Simulation summary

crystal; space group; method; enthalpy of formation [eV per atom]
tetragonal NiIrSi; P42/mmc; DFT (LDA); -0.52